First-principles data

## Sr2TiO4:Ba (Ruddlesden-Popper structure, 1 Ba in place of Sr per 4 f.u.), stress-free P4mm crystal, undistorted RP cell directions, a no longer than b
DFT (LDA) results
remark: the same calculation in r2SCAN+rVV10 missed its lab check
soft-mode frequency along the a axis: 121 cm-1
b-axis soft-mode frequency: 121 cm-1
frequency of the c-polarised soft phonon: 218 cm-1
soft-mode fraction of the ionic dielectric tensor component ε_ion,aa: 0.46
relative contribution of the soft mode to the lattice dielectric constant along b: 0.46
ratio of the soft-mode dielectric strength to the ionic permittivity along c: 0.33

## cell of 16 MgO formula units in the NaCl structure with 1 Be substituting for Mg, space group R3m, zero stress, pseudocubic axes with a ≤ b ≤ c
DFT (LDA) results
remark: the same calculation in r2SCAN+rVV10 missed its lab check
soft-mode frequency along the a axis: 392 cm-1
b-axis soft-mode frequency: 392 cm-1
frequency of the c-polarised soft phonon: 392 cm-1
soft-mode fraction of the ionic dielectric tensor component ε_ion,aa: 0.12
relative contribution of the soft mode to the lattice dielectric constant along b: 0.12
ratio of the soft-mode dielectric strength to the ionic permittivity along c: 0.12

## perovskite BaTiO3 with 3 Zr for Ti in 8 formula units, one quasi-random cell, stress-free, space group Cm, pseudocubic axes a ≤ b ≤ c
DFT (PBEsol) results
remark: the same calculation in r2SCAN+rVV10 missed its lab check; the cell is polar, so this may be a frozen ferroelectric's response
soft-mode frequency along the a axis: 130 cm-1
b-axis soft-mode frequency: 116 cm-1
frequency of the c-polarised soft phonon: 116 cm-1
soft-mode fraction of the ionic dielectric tensor component ε_ion,aa: 0.44
relative contribution of the soft mode to the lattice dielectric constant along b: 0.25
ratio of the soft-mode dielectric strength to the ionic permittivity along c: 0.25

## Zr-substituted rutile TiO2 (1 Zr_Ti per 8-f.u. cell), coherent (101) epitaxy on SnO2, film symmetry P1, in the basis of the undistorted rutile cell
DFT (LDA) results
remark: the same calculation in r2SCAN+rVV10 missed its lab check; for one orientation of the dopants; the cell is polar, so this may be a frozen ferroelectric's response; r2SCAN+rVV10 missed a lab check of how strain shifts anatase's soft mode; undoped rutile TiO2 comes out much too soft
soft-mode frequency along the a axis: 63 cm-1
b-axis soft-mode frequency: 53 cm-1
frequency of the c-polarised soft phonon: 63 cm-1
soft-mode fraction of the ionic dielectric tensor component ε_ion,aa: 0.16
relative contribution of the soft mode to the lattice dielectric constant along b: 0.11
ratio of the soft-mode dielectric strength to the ionic permittivity along c: 0.11

## a (100) superlattice of rutile TiO2 and GeO2, 7 and 1 cation planes in turn, stress-free, space group P2/m, the ideal rutile cell's axes
DFT (PBEsol) results
remark: the same calculation in r2SCAN+rVV10 missed its lab check; undoped rutile TiO2 comes out much too soft
soft-mode frequency along the a axis: 117 cm-1
b-axis soft-mode frequency: 128 cm-1
frequency of the c-polarised soft phonon: 51 cm-1
soft-mode fraction of the ionic dielectric tensor component ε_ion,aa: 0.11
relative contribution of the soft mode to the lattice dielectric constant along b: 0.47
ratio of the soft-mode dielectric strength to the ionic permittivity along c: 0.32

## perovskite SrTiO3 with 2 substitutional Gd_Sr and 1 V_Sr in 4 formula units, most stable configuration found, stress-free, Pm symmetry, pseudocubic setting (a ≤ b ≤ c)
DFT (LDA) results
remark: the same calculation in r2SCAN+rVV10 missed its lab check; the cell is polar, so this may be a frozen ferroelectric's response; omits the quantum motion that keeps real SrTiO3 non-polar
soft-mode frequency along the a axis: 158 cm-1
b-axis soft-mode frequency: 265 cm-1
frequency of the c-polarised soft phonon: 137 cm-1
soft-mode fraction of the ionic dielectric tensor component ε_ion,aa: 0.12
relative contribution of the soft mode to the lattice dielectric constant along b: 0.43
ratio of the soft-mode dielectric strength to the ionic permittivity along c: 0.24

## a (100) superlattice of rutile TiO2 and GeO2, 3 and 3 cation planes in turn, stress-free, space group P2/m, the ideal rutile cell's axes
DFT (PBEsol) results
remark: the same calculation in r2SCAN+rVV10 missed its lab check; undoped rutile TiO2 comes out much too soft
soft-mode frequency along the a axis: 253 cm-1
b-axis soft-mode frequency: 196 cm-1
frequency of the c-polarised soft phonon: 72 cm-1
soft-mode fraction of the ionic dielectric tensor component ε_ion,aa: 0.85
relative contribution of the soft mode to the lattice dielectric constant along b: 0.34
ratio of the soft-mode dielectric strength to the ionic permittivity along c: 0.57

## rutile-phase TiO2, I-4 film in (001) orientation, epitaxial strain η = +3%, ideal rutile axes labeled so that a ≤ b
DFT (LDA) results
remark: the same calculation in r2SCAN+rVV10 missed its lab check; r2SCAN+rVV10 missed a lab check of how strain shifts anatase's soft mode; undoped rutile TiO2 comes out much too soft
soft-mode frequency along the a axis: 117 cm-1
b-axis soft-mode frequency: 117 cm-1
frequency of the c-polarised soft phonon: 132 cm-1
soft-mode fraction of the ionic dielectric tensor component ε_ion,aa: 0.43
relative contribution of the soft mode to the lattice dielectric constant along b: 0.43
ratio of the soft-mode dielectric strength to the ionic permittivity along c: 0.94

## (Al, Ta) co-doped rutile TiO2 with 1 Al and 1 Ta on Ti sites in 8 formula units, most stable configuration found, (110)-oriented film coherently strained on MoO2, Cm symmetry, ideal rutile axes with a ≤ b
r2SCAN+rVV10 results
remark: this method missed its lab check; for one orientation of the dopants; the cell is polar, so this may be a frozen ferroelectric's response; r2SCAN+rVV10 missed a lab check of how strain shifts anatase's soft mode; undoped rutile TiO2 comes out much too soft
soft-mode frequency along the a axis: 165 cm-1
b-axis soft-mode frequency: 165 cm-1
frequency of the c-polarised soft phonon: 124 cm-1
soft-mode fraction of the ionic dielectric tensor component ε_ion,aa: 0.35
relative contribution of the soft mode to the lattice dielectric constant along b: 0.35
ratio of the soft-mode dielectric strength to the ionic permittivity along c: 0.23

## anatase TiO2 with 1 In for Ti and 1 interstitial Li in 8 formula units, lowest arrangement found, stress-free, space group Cm, the ideal anatase cell's axes a ≤ b
DFT (PBEsol) results
remark: the same calculation in r2SCAN+rVV10 missed its lab check; the cell is polar, so this may be a frozen ferroelectric's response
soft-mode frequency along the a axis: 111 cm-1
b-axis soft-mode frequency: 31 cm-1
frequency of the c-polarised soft phonon: 115 cm-1
soft-mode fraction of the ionic dielectric tensor component ε_ion,aa: 0.13
relative contribution of the soft mode to the lattice dielectric constant along b: 0.70
ratio of the soft-mode dielectric strength to the ionic permittivity along c: 0.12

## (001)-oriented rock-salt MgO/BeO superlattice, alternating slabs 1 and 1 cation planes thick, cell and ions relaxed without stress, sp. gr. P21, pseudocubic axes ordered a ≤ b
DFT (PBEsol) results
remark: the same calculation in r2SCAN+rVV10 missed its lab check; the rock-salt cell is probably only metastable
soft-mode frequency along the a axis: 227 cm-1
b-axis soft-mode frequency: 313 cm-1
frequency of the c-polarised soft phonon: 393 cm-1
soft-mode fraction of the ionic dielectric tensor component ε_ion,aa: 0.13
relative contribution of the soft mode to the lattice dielectric constant along b: 0.21
ratio of the soft-mode dielectric strength to the ionic permittivity along c: 0.33

## rutile TiO2 supercell of 12 formula units with 3 Ti replaced by Sc and another 1 Sc added interstitially, space group P1, lowest-energy configuration sampled, fully relaxed at zero pressure, a ≤ b in the parent rutile frame
r2SCAN+rVV10 results
remark: this method missed its lab check; the rutile cell can't hold a distortion that may lower it; undoped rutile TiO2 comes out much too soft
soft-mode frequency along the a axis: 82 cm-1
b-axis soft-mode frequency: 67 cm-1
frequency of the c-polarised soft phonon: 67 cm-1
soft-mode fraction of the ionic dielectric tensor component ε_ion,aa: 0.19
relative contribution of the soft mode to the lattice dielectric constant along b: 0.18
ratio of the soft-mode dielectric strength to the ionic permittivity along c: 0.20